Calculated properties

[WC] Li2MgHgN2 (R3m) (remark: doubtful: it includes the strain energy of another functional's geometry): formation energy = -0.19 eV/atom